| Formula | Symmetry | System | Theory | Remark | Formation energy E_f [eV] |
|---|---|---|---|---|---|
| Co₃Ru₂Si₅ | P4/mmm | neutral Si monovacancy (V_Si) (site 1 of 3), 40-atom supercell, referenced to the pure elements | DFT (PBEsol) | - | 0.91 |
| TaRuSb | F-43m | neutral Sb-on-Ru antisite, 24-atom cell, from the pure elements | DFT (PBE) | - | 7.43 |
| PtPdSi2 | P21/m | neutral Si interstitial, 32-atom cell, from the pure elements | DFT (PBEsol) | doubtful | 4.20 |
| Mn₂Cu₂AsSb | P4mm | neutral As monovacancy (V_As), 24-atom supercell, referenced to the pure elements | SevenNet-l3i5 (machine-learned potential) | - | 1.25 |
| Ge₃Si₃N₈ | P6̄ | neutral antisite Si on the Ge sublattice (Si_Ge), 28-atom supercell, referenced to the pure elements | PBE+D3(BJ) | doubtful: it includes the strain energy of another functional's geometry | -2.62 |
| BeZrSi | Cmcm | neutral Si monovacancy (V_Si), 24-atom supercell, +0.75% in-plane biaxial strain, (101̄0)-oriented in the ordered crystal's frame, pure-element reservoirs | DFT (PBEsol) | - | 3.79 |
| BiSbS₃ | Cm | neutral S monovacancy (V_S) (next to 2 Sb), 30-atom supercell, referenced to the pure elements | PBE+D3(BJ) | - | 1.61 |
| L12 Rh₃Hf | - | neutral H interstitial (Hᵢ), 32-atom supercell, Rh-rich conditions | DFT (PBE) | - | -0.45 |